Computed values

According to Boltzmann equation in r2SCAN+rVV10, P2 Te3 [No. 14] (remark: relaxed again to an a axis 6% longer than its try's) has a share of the lattice thermal conductivity that is tunnelling between modes at 300 K by the Boltzmann equation in r2SCAN of 5.09 %, a ratio of the best direction's lattice thermal conductivity to the worst's at 300 K by the Boltzmann equation in r2SCAN of 4.25, a lattice thermal conductivity in r2SCAN with dispersion forces at 300 K in the worst direction of 0.64 W/(m K), a mean width of the phonons, as a share of their frequency, in r2SCAN with dispersion forces at 300 K of 1.2 % and a mean lattice thermal conductivity at 300 K by the Boltzmann equation in r2SCAN of 1.57 W/(m K). According to r2SCAN, LiHfS2 [R3m] has a density of 5.80 g/cm³, an energy above competing phases of 75 meV/atom, a cohesive energy of 5.11 eV/atom and a states at Fermi level of 0.31 per eV per atom. At the r2SCAN level, the (001) surface of Y3CuO [Cmcm] shows a surface energy of 1.14 J/m2. According to HSE06, O6 Si2 Zr1 [No. 15] (remark: without LO-TO splitting) has a top optical phonon of 1116 cm-1. According to r2SCAN+rVV10, Ge1 O5 Pb3(101) surface [No. 4] has a surface energy of 0.48 J/m2. According to r2SCAN, γ-tungstia has a lattice thermal conductivity along a at 300 K by the Boltzmann equation in r2SCAN of 10.01 W/(m K), a lattice thermal conductivity along b at 300 K by the Boltzmann equation in r2SCAN of 5.89 W/(m K), a lattice thermal conductivity along c at 300 K by the Boltzmann equation in r2SCAN of 7.35 W/(m K), a free path beyond which half of the heat is carried at 300 K by the Boltzmann equation in r2SCAN of 14.7 nm, a mean lattice thermal conductivity with one isotope of each element at 300 K by the Boltzmann equation in r2SCAN of 7.08 W/(m K) and a share of the heat-carrying phonons' scattering that is by four-phonon collisions at 300 K by the Boltzmann equation in r2SCAN of 8.7 %. At the Boltzmann equation in r2SCAN+rVV10 level, Ge1 Se2 Sn1 [No. 6] (remark: without scattering by electrons) shows a ratio of the best direction's lattice thermal conductivity to the worst's at 300 K by the Boltzmann equation in r2SCAN of 1.56, a lattice thermal conductivity in its worst direction at 300 K by the Boltzmann equation in r2SCAN of 1.42 W/(m K) and a mean lattice thermal conductivity in r2SCAN with dispersion forces at 300 K of 1.77 W/(m K). At the r2SCAN level, the (100) surface of Hf3ZrN [Pm] shows a surface energy of 1.94 J/m2. According to r2SCAN+rVV10, Cs2 Hg3 I8 [No. 8] has a lowest optical vibration at Γ of 12 cm⁻¹ and a highest vibration at Γ, with the longitudinal shift of 162 cm⁻¹. At the PBEsol level, C1b MnNiSb shows a mean spin polarisation of a current that phonons alone scatter of 100 %, a largest spin polarisation along any direction of a current that phonons alone scatter of 100 %, a size of the mean spin polarisation of a current that phonons alone scatter of 100 % and a phonon-limited resistivity at 300 K along the best direction of 9.19 μΩ cm. At the r2SCAN+U level, Mg1 Ni4 O8 [No. 166] shows a bulk modulus of 127 GPa. According to r2SCAN+U, Cr2 O6 Ra1 [No. 12] has an energy of formation of -2.24 eV/atom.